First-principles data

According to r2SCAN, cubic AgPd₂S₄ (Fd3̄m, no. 227) has a Fermi-level DOS projected onto Ag 4d orbitals (per eV per Ag atom) of 0.12, a Fermi-level DOS projected onto Pd 4d orbitals (per eV per Pd atom) of 0.81 and a Fermi-level DOS projected onto S 3p orbitals (per eV per S atom) of 0.62.